First-principles data

At the LDA level, orthorhombic ordered Ga0.875Al0.125Sb (#25) shows a G_VRH of 34.21 GPa and a VRH Young's modulus of 85.36 GPa.
At the PET-OMAD-S+D3(BJ) (machine-learned potential) level, BrCl2CsPb perovskite (#123) shows a G_VRH of 8.75 GPa, a VRH Young's modulus of 23.55 GPa, a single-crystal elastic constant C11 of 63.85 GPa, a single-crystal elastic constant C12 of 7.37 GPa, a single-crystal elastic constant C13 of 6.57 GPa and a single-crystal elastic constant C33 of 60.58 GPa.